{"formula": "Zn₂HfPbO₆", "sg": "R3, No. 146", "xc": "optB86b-vdW", "conduction-band effective mass [m0]": 0.27}
{"formula": "AlB₃Sb₄", "sg": "Pmm2, No. 25", "xc": "DFT (LDA)", "volume [Å³/atom]": 23.5}
{"formula": "La2NiTi3O10", "sg": "I-4m2", "case": "+3% biaxial strain in the (110) plane, other dimensions held", "xc": "DFT-PBE", "calculated band gap [eV]": 0.00}
{"formula": "Tl₂CsScF₆", "sg": "I4/m, No. 87", "case": "at 8 GPa", "xc": "SevenNet-0 (machine-learned potential)", "volume [Å³/atom]": 17.9}